Calculated properties

* wurtzite GaN, Si dopant on a Ga site: HSE06 hybrid DFT (remark: shallow levels aren't counted) lowest-energy charge state throughout the bandgap 1 e
* diamond cubic Si (Fd-3m), interstitial O next to interstitial O: HSE06 hybrid DFT (remark: shallow levels aren't counted) lowest-energy charge state throughout the bandgap 0 e